Simulation summary

r2SCAN run on monoclinic Ag2CuRhF6 (P21/c, No. 14) finished: G = 11.9 GPa, modulus of elasticity = 34.1 GPa, Poisson's ratio σ = 0.44, mass per unit volume = 6.42 g/cm^3, bulk modulus = 89.9 GPa, universal elastic anisotropy (AU) = 0.16
r²SCAN+rVV10 run on monoclinic Ca6Sb3P (P21/c, No. 14) finished: DOS effective mass md* of the conduction band = 0.93 m_0, 300 K effective density of conduction-band states NC = 2.2e+19 cm⁻³, splitting between the lowest and second-lowest conduction bands = 0.18 eV, hole effective mass = 1.1 m_0, valence-band density-of-states effective mass = 1.1 m_0, hole effective density of states (Nv) at 300 K = 3e+19 cm⁻³